Computed values

orthorhombic Co₃NiCu₄ in No. 42 / PET-OMat-S (machine-learned potential) / Voigt–Reuss–Hill shear modulus 55.69 GPa / modulus of elasticity (Hill average) 150.4 GPa / Γ-point frequency of the computational cell's topmost phonon branch 269.6 cm⁻¹ / excess enthalpy over a mechanical mixture of Pmma NiCu and Pmma CoCu 13.23 meV atom⁻¹ / Poisson's ratio (Hill) 0.351 / polycrystalline longitudinal elastic wave velocity vl 5.203 km s⁻¹
rhombohedral BaPbF₆ in No. 148 / PET-MAD-S 1.6 (machine-learned potential) / Voigt–Reuss–Hill shear modulus 22.99 GPa / modulus of elasticity (Hill average) 58.24 GPa / elastic modulus C11 78.68 GPa / elastic modulus C12 23.48 GPa / elastic modulus C13 15.19 GPa / elastic modulus C33 112.1 GPa
tetragonal Ca₂MgRh₂ in No. 127 / SevenNet-0 (machine-learned potential) / Voigt–Reuss–Hill shear modulus 14.78 GPa / modulus of elasticity (Hill average) 41.15 GPa / elastic modulus C11 80.29 GPa / elastic modulus C12 62.22 GPa / elastic modulus C13 51.39 GPa / elastic modulus C33 80.91 GPa
orthorhombic Fe₂Pd₇ in No. 69 / EAM (force field) / Voigt–Reuss–Hill shear modulus 55.71 GPa / modulus of elasticity (Hill average) 152.6 GPa / Poisson's ratio (Hill) 0.369 / polycrystalline longitudinal elastic wave velocity vl 4.892 km s⁻¹ / polycrystalline transverse sound velocity 2.228 km s⁻¹ / Debye temperature ΘD from the average sound velocity 309.6 K
Ti5Zn4Al in P4/mmm / PET-OMat-S (machine-learned potential) / Voigt–Reuss–Hill shear modulus 45.97 GPa / modulus of elasticity (Hill average) 120.2 GPa / elastic modulus C11 131.4 GPa / elastic modulus C12 90.14 GPa / elastic modulus C13 88.23 GPa / elastic modulus C33 137.7 GPa
Ba5Ca in P-62m / PET-OMAD-S (machine-learned potential) / Voigt–Reuss–Hill shear modulus 4.68 GPa / modulus of elasticity (Hill average) 11.75 GPa / elastic modulus C11 14.32 GPa / elastic modulus C12 8.35 GPa / elastic modulus C13 1.55 GPa / elastic modulus C33 20.50 GPa
orthorhombic SrCd₆Zn₂Ag₂ in No. 38 / PET-OMat-S (machine-learned potential) / Voigt–Reuss–Hill shear modulus 11.13 GPa / modulus of elasticity (Hill average) 31.06 GPa / Γ-point frequency of the computational cell's topmost phonon branch 145.1 cm⁻¹ / excess enthalpy over a mechanical mixture of P6̄m2 SrCd₆Zn₄ and P6̄m2 SrCd₆Ag₄ -1.676 meV atom⁻¹ / Poisson's ratio (Hill) 0.396 / polycrystalline longitudinal elastic wave velocity vl 2.955 km s⁻¹
monoclinic Ag₄PdSn in No. 5 / PET-MAD-S 1.6 (machine-learned potential) / Voigt–Reuss–Hill shear modulus 25.62 GPa / modulus of elasticity (Hill average) 70.58 GPa / Γ-point frequency of the computational cell's topmost phonon branch 167.3 cm⁻¹ / excess enthalpy over a mechanical mixture of R32 Pd₅Sn and R32 Ag₅Sn -6.060 meV atom⁻¹ / Poisson's ratio (Hill) 0.378 / polycrystalline longitudinal elastic wave velocity vl 3.563 km s⁻¹
Mg2SiGeO6 in C2/m / rigid-ion Morse (force field) / Voigt–Reuss–Hill shear modulus 71.94 GPa / modulus of elasticity (Hill average) 193.1 GPa / Γ-point frequency of the computational cell's topmost phonon branch 877.1 cm⁻¹ / excess enthalpy over a mechanical mixture of Cmcm MgSiO₃ and Cmcm MgGeO₃ 4.550 meV atom⁻¹ / Poisson's ratio (Hill) 0.342 / polycrystalline longitudinal elastic wave velocity vl 8.153 km s⁻¹
monoclinic Sc₂GeO₅ in No. 15 / DFT-PBEsol / Voigt–Reuss–Hill shear modulus 63.36 GPa / modulus of elasticity (Hill average) 166.5 GPa / Poisson's ratio (Hill) 0.314 / polycrystalline longitudinal elastic wave velocity vl 7.640 km s⁻¹ / polycrystalline transverse sound velocity 3.980 km s⁻¹ / Debye temperature ΘD from the average sound velocity 570.0 K
hexagonal Ti₄ZnN₃ in No. 194 / GFN1-xTB (tight binding) / Voigt–Reuss–Hill shear modulus 87.69 GPa / modulus of elasticity (Hill average) 224.7 GPa / elastic modulus C11 310.8 GPa / elastic modulus C12 126.6 GPa / elastic modulus C13 98.72 GPa / elastic modulus C33 276.6 GPa
hexagonal Ca₃Au₂AgIn₃ in No. 189 / PET-OMat-S (machine-learned potential) / Voigt–Reuss–Hill shear modulus 17.83 GPa / modulus of elasticity (Hill average) 47.56 GPa / elastic modulus C11 81.22 GPa / elastic modulus C12 32.88 GPa / elastic modulus C13 44.48 GPa / elastic modulus C33 45.24 GPa
orthorhombic Mg₃BeC₄N₈ in No. 23 / PET-OMat-S (machine-learned potential) / Voigt–Reuss–Hill shear modulus 18.87 GPa / modulus of elasticity (Hill average) 52.37 GPa / Γ-point frequency of the computational cell's topmost phonon branch 2166 cm⁻¹ / excess enthalpy over a mechanical mixture of I4̄m2 BeCN₂ and I4̄m2 MgCN₂ -4.792 meV atom⁻¹ / Poisson's ratio (Hill) 0.388 / polycrystalline longitudinal elastic wave velocity vl 7.282 km s⁻¹
tetragonal Hf₅VNb₂Co₄ in No. 139 / SevenNet-0 (machine-learned potential) / Voigt–Reuss–Hill shear modulus 19.96 GPa / modulus of elasticity (Hill average) 57.42 GPa / Γ-point frequency of the computational cell's topmost phonon branch 158.5 cm⁻¹ / Poisson's ratio (Hill) 0.438 / polycrystalline longitudinal elastic wave velocity vl 3.983 km s⁻¹ / polycrystalline transverse sound velocity 1.321 km s⁻¹
monoclinic Hf₂PtS₂Se₄ in No. 8 / MACE-MPA-0+D3(BJ) (machine-learned potential) / Voigt–Reuss–Hill shear modulus 20.07 GPa / modulus of elasticity (Hill average) 52.15 GPa / Γ-point frequency of the computational cell's topmost phonon branch 309.8 cm⁻¹ / Poisson's ratio (Hill) 0.299
monoclinic WMo₂Se₃Te₃ in No. 8 / PET-OMat-S+D3(BJ) (machine-learned potential) / Voigt–Reuss–Hill shear modulus 29.16 GPa / modulus of elasticity (Hill average) 74.27 GPa / Poisson's ratio (Hill) 0.274
monoclinic Ge₆S₃Se₂Te in No. 8 / DFT-PBEsol / Voigt–Reuss–Hill shear modulus 29.13 GPa / modulus of elasticity (Hill average) 66.56 GPa / Poisson's ratio (Hill) 0.142
tetragonal ScHfRhZn in No. 99 / PET-OMat-S (machine-learned potential) / Voigt–Reuss–Hill shear modulus 34.62 GPa / modulus of elasticity (Hill average) 93.75 GPa / elastic modulus C11 133.4 GPa / elastic modulus C12 112.1 GPa / elastic modulus C13 82.64 GPa / elastic modulus C33 143.6 GPa
SrPt2In2 in C2/m / MACE-MPA-0 (machine-learned potential) / Voigt–Reuss–Hill shear modulus 24.29 GPa / modulus of elasticity (Hill average) 63.79 GPa / Poisson's ratio (Hill) 0.313 / polycrystalline longitudinal elastic wave velocity vl 3.071 km s⁻¹ / polycrystalline transverse sound velocity 1.601 km s⁻¹ / Debye temperature ΘD from the average sound velocity 182.9 K
orthorhombic BaMgY₂O₅ in No. 71 / SevenNet-0 (machine-learned potential) / Voigt–Reuss–Hill shear modulus 68.25 GPa / modulus of elasticity (Hill average) 172.9 GPa / Poisson's ratio (Hill) 0.266 / polycrystalline longitudinal elastic wave velocity vl 6.276 km s⁻¹ / polycrystalline transverse sound velocity 3.542 km s⁻¹ / Debye temperature ΘD from the average sound velocity 484.1 K
cubic AgAuSn in No. 216 / SevenNet-l3i5 (machine-learned potential) / Voigt–Reuss–Hill shear modulus 1.85 GPa / modulus of elasticity (Hill average) 5.49 GPa / elastic modulus C11 66.74 GPa / elastic modulus C12 65.17 GPa / elastic modulus C44 3.23 GPa / Poisson's ratio (Hill) 0.486
Ta2IrAl3 in P63/mmc / PET-OMat-S (machine-learned potential) / Voigt–Reuss–Hill shear modulus 92.23 GPa / modulus of elasticity (Hill average) 235.3 GPa / elastic modulus C11 281.8 GPa / elastic modulus C12 96.02 GPa / elastic modulus C13 131.1 GPa / elastic modulus C33 298.9 GPa
monoclinic Pd₂Ge₂SeS in No. 4 / PET-OMat-S (machine-learned potential) / Voigt–Reuss–Hill shear modulus 46.75 GPa / modulus of elasticity (Hill average) 121.4 GPa / Γ-point frequency of the computational cell's topmost phonon branch 302.2 cm⁻¹ / excess enthalpy over a mechanical mixture of Pca21 PdGeS and Pca21 PdGeSe 8.049 meV atom⁻¹ / Poisson's ratio (Hill) 0.298 / polycrystalline longitudinal elastic wave velocity vl 4.802 km s⁻¹
rhombohedral Ta₃W₃Mo in No. 160 / MACE-MPA-0 (machine-learned potential) / Voigt–Reuss–Hill shear modulus 101.4 GPa / modulus of elasticity (Hill average) 273.9 GPa / elastic modulus C11 439.1 GPa / elastic modulus C12 233.3 GPa / elastic modulus C13 253.8 GPa / elastic modulus C33 391.3 GPa